Calculated properties

Crystal & Theory & Remark & Oxygen-phosphorus distance in the activated complex (bond being broken) [Å] & Absolute value of the transition-state imaginary frequency, frozen slab [1/cm] & net QTAIM charge on the adsorbate in the transition state [e] & ZPE correction to the forward barrier [eV] \\
\hline
PO* dissociation to O* and P* on the Al-terminated Al3Ti(110) surface & rev-vdW-DF2 & the saddle is mainly another motion than the bond's breaking & 1.78 & 146 & -2.24 & -0.02 \\